First-principles data

We ran r2SCAN on Y2ScRhAl3Ge2 in No. 38 and found that its mean Bader basin volume V_Bader of Y is 15.4 Å3, its mean Bader basin volume V_Bader of Sc is 11.9 Å3, its mean Bader basin volume V_Bader of Rh is 33.0 Å3, its mean Bader basin volume V_Bader of Al is 11.3 Å3 and its mean Bader basin volume V_Bader of Ge is 30.1 Å3.
We ran r2SCAN on SrMnFeAs2 in No. 119 and found that its mean Bader basin volume V_Bader of Sr is 19.7 Å3, its mean Bader basin volume V_Bader of Mn is 13.2 Å3, its mean Bader basin volume V_Bader of Fe is 13.8 Å3 and its mean Bader basin volume V_Bader of As is 28.6 Å3.
We ran r²SCAN+rVV10 on C18H26N4NiO4 in No. 2 and found that its mean Bader basin volume V_Bader of N is 11.9 Å3, its mean Bader basin volume V_Bader of H is 6.1 Å3, its mean Bader basin volume V_Bader of Ni is 10.1 Å3, its mean Bader basin volume V_Bader of C is 9.3 Å3 and its mean Bader basin volume V_Bader of O is 15.9 Å3.
When LaMgAl in No. 194 is calculated with r2SCAN, the mean Bader basin volume V_Bader of La is 26.4 Å3, the mean Bader basin volume V_Bader of Mg is 12.6 Å3 and the mean Bader basin volume V_Bader of Al is 40.0 Å3.